First-principles data

Calculations on gaseous ScH2(OH) (name: dihydrido(hydroxo)scandium) with PBE0-D3(BJ)//ωB97X-D3(BJ) (remark: not checked against measurements) yield an ionization energy without geometry relaxation of 9.36 eV, an adiabatic ionization potential with rearrangement of the cation of 7.05 eV, a vertical electron affinity EA_v of 0.44 eV, an EA (adiabatic) of 0.68 eV and a VDE of the anion of 0.91 eV.
Calculations on gaseous Mo(NMe2)3 (name: tris(dimethylamido)molybdenum) with B2GP-PLYP-D3(BJ)//ωB97X-D3(BJ) (remark: not checked against measurements) yield an ionization energy without geometry relaxation of 7.04 eV.